Simulation summary

1. 2H-MoTe₂ [P6₃/mmc], -1.5% axial strain in the [11̄00] direction: PBEsol+DMFT largest lasting moment of a d shell in the paramagnet 0.000 μB, largest instantaneous moment of a d shell 1.782 μB
2. rhombohedral LaCoO₃: PBEsol+DMFT (remark: doubtful: the run may have ended in a false, metastable or unconverged electronic or spin state) largest lasting moment of a d shell in the paramagnet 0.900 μB, largest instantaneous moment of a d shell 1.344 μB
3. Sr2Fe2OS2Cl2 [I4/mmm], +2% uniaxial strain along [001], other dimensions held: PBEsol+DMFT largest lasting moment of a d shell in the paramagnet 3.834 μB, largest instantaneous moment of a d shell 3.857 μB
4. Fe₃Ag₃O₄ [R3̄m]: PBEsol+DMFT (remark: not the ground state) largest lasting moment of a d shell in the paramagnet 3.621 μB, largest instantaneous moment of a d shell 3.678 μB
5. W2MoS5Te [P3m1]: PBEsol+DMFT largest lasting moment of a d shell in the paramagnet 0.064 μB, largest instantaneous moment of a d shell 1.744 μB
6. Y₂Mn₄Sn₃Si [Amm2]: PBEsol+DMFT (remark: not the ground state) largest lasting moment of a d shell in the paramagnet 3.380 μB, largest instantaneous moment of a d shell 3.559 μB
7. Rh₃PtGa₂ [P3̄m1]: PBEsol+DMFT largest lasting moment of a d shell in the paramagnet 0.089 μB, largest instantaneous moment of a d shell 1.229 μB, mass enhancement of the quasiparticles 1.141
8. W2Ti2S7Se [P3m1]: PBEsol+DMFT largest lasting moment of a d shell in the paramagnet 0.104 μB, largest instantaneous moment of a d shell 1.494 μB, mass enhancement of the quasiparticles 1.076
9. NbWSi [Fmmm], constrained to the HfWSi lattice: PBEsol+DMFT largest lasting moment of a d shell in the paramagnet 0.122 μB, largest instantaneous moment of a d shell 1.731 μB, mass enhancement of the quasiparticles 1.055
10. PtNiAgAl₃ [P4mm]: PBEsol+DMFT largest lasting moment of a d shell in the paramagnet 0.034 μB, largest instantaneous moment of a d shell 0.916 μB, mass enhancement of the quasiparticles 1.043
11. ScCuMnGe₂ [I4̄m2], constrained to the YCuMnGe₂ lattice: PBEsol+DMFT largest lasting moment of a d shell in the paramagnet 2.898 μB, largest instantaneous moment of a d shell 3.184 μB
12. Ti2AlC MAX phase [P63/mmc]: PBEsol+DMFT largest lasting moment of a d shell in the paramagnet 0.099 μB, largest instantaneous moment of a d shell 1.554 μB, mass enhancement of the quasiparticles 1.102
13. Ti₂CO [R3m]: PBEsol+DMFT largest lasting moment of a d shell in the paramagnet 0.035 μB, largest instantaneous moment of a d shell 1.514 μB, mass enhancement of the quasiparticles 1.153
14. Y₃Co₂Ga [P4/mmm], constrained to the Sc₃Co₂Ga lattice: PBEsol+DMFT largest lasting moment of a d shell in the paramagnet 0.260 μB, largest instantaneous moment of a d shell 1.411 μB, mass enhancement of the quasiparticles 1.365
15. TiRuAl [Cmcm]: PBEsol+DMFT largest lasting moment of a d shell in the paramagnet 0.124 μB, largest instantaneous moment of a d shell 1.581 μB, mass enhancement of the quasiparticles 1.124
16. MgTaRh2 [P4/mmm]: PBEsol+DMFT largest lasting moment of a d shell in the paramagnet 0.078 μB, largest instantaneous moment of a d shell 1.165 μB, mass enhancement of the quasiparticles 1.070